DFT results

Formula & Case & Theory & Remark & Proportion of the band due to the named motion [%] \\
\hline
NH$_{2}$-functionalized (101) face of α-cristobalite SiO$_{2}$ (4.9 groups/nm²) & band of the rock of CH2 bonded to C and N (mixed with the rock of CH3 bonded to C; the lower in wavenumber of 2 such; one mode per cell) at the reacting site after the step N-H* + Hf(NEtMe)4 → N-Hf(NEtMe)3* + HNEtMe, cell area 1.6 nm² & r²SCAN+rVV10 & one of several forms of this termination; the product may have lower forms & 44 \\